Calculated properties

aqueous-phase reaction between HCl and S(GeH$_3$)(GeH$_2$OH) forming GeH$_2$Cl(OH) and SH(GeH$_3$), undissociated molecules at 1 mol/L in pure water, no explicit solvent / ωB97M-V/C-PCM//B3LYP-D4 (remark: checked against only a few measurements) / ΔG of reaction (25 °C) -29.2 kJ/mol